DFT results

When rhombohedral Mg₂Zn₃S₂Te₃ (R3m, no. 160) is calculated with r²SCAN, the heat of formation is -0.88 eV per atom.
We ran r²SCAN on rhombohedral Al₄PAs₂Sb (R3m, no. 160) and found that its heat of formation is -0.52 eV per atom.
When BaScSe2 (R-3m) is calculated with LDA, the heat of formation is -1.86 eV per atom.
We ran r²SCAN on rhombohedral Tl₂PbGeBr₆ (R3, no. 146) and found that its heat of formation is -0.98 eV per atom.
When hexagonal Mo₄AuC₂As (P-6m2, no. 187) is calculated with PET-OMat-S (machine-learned potential), the heat of formation is -0.07 eV per atom.
When CGa4Cl6O (R3m) is calculated with HSE06+D3(BJ), the heat of formation is -0.88 eV per atom.
We ran PET-MAD-S 1.6 (machine-learned potential) on SrLuAgSe3 (C2/m) and found that its heat of formation is -1.70 eV per atom.
We ran PBEsol on rhombohedral MgCd₂Hg₂Te₅ (R3m, no. 160) and found that its heat of formation is -0.37 eV per atom.